The etch step (*O)3Si(OCH3) + HF(g) → (*O)2SiF(OCH3) + *OH (HF breaking the Si-O back bond) on OH-terminated SiO2(101) (α-cristobalite, single silanols, 4.9 OH nm⁻²) (simulation box with 1.63 nm² in-plane area) was studied in r2SCAN+rVV10, where its highest occupied level of the slab (before the step, relative to vacuum) equals -7.68 eV, its lowest unoccupied level of the slab (before the step, relative to vacuum) equals -1.42 eV and its change in the cell's outward dipole (at the transition state, from the surface before the step) equals 0.07 e Å.